| formula | symmetry | case | method | result | observed |
|---|---|---|---|---|---|
| Co₂C | Pnnm, orthorhombic | - | HSE06 | E_form 0.60 eV/atom | formation enthalpy 16.8 kJ/mol (298 K) |
| A15 RhCr₃ | - | - | MACE-MPA-0 (machine-learned potential) | volume 12.5 Å³ per atom | - |
| PbAgLa₂ | Fm3̄m, cubic | - | HSE06 | volume 30.3 Å³ per atom | - |
| CuZr₂AsP | P3m1, trigonal | (4+4) SL | PET-MAD-S 1.6 (machine-learned potential) | volume 17.3 Å³ per atom | - |